DFT results

[r²SCAN+rVV10] free-standing Hf0.5Zr0.5O2 slab (parent phase: polar orthorhombic Pca21, orientation: (111), cation layers: 10), polar axis [001], Hf planes alternating with Zr planes, adsorbed F⁻ (positive face) and F on O sites (negative face), each at a coverage of 1 per 45 Å² (remark: not checked against measurements): cation layer 7–8 spacing (numbering from the +P face) = 2.948 angstrom, cation layer 8–9 spacing (numbering from the +P face) = 2.953 angstrom, cation layer 9–10 spacing (numbering from the +P face) = 2.937 angstrom
[r²SCAN+rVV10] free-standing (11-20) film of hexagonal La2O3, space group P-3m1, 8 cation layers thick, indexed with a = 3.9 Å, b = 3.9 Å, c = 6.1 Å, coverage of 4 H2O per 41 Å² on each surface (remark: not checked against measurements; some molecules are loosely bound and turn easily; sensitive to the arrangement of H): out-of-plane distance between metal-ion layers 7 and 8, numbered from the termination with the higher vacuum level = 2.038 angstrom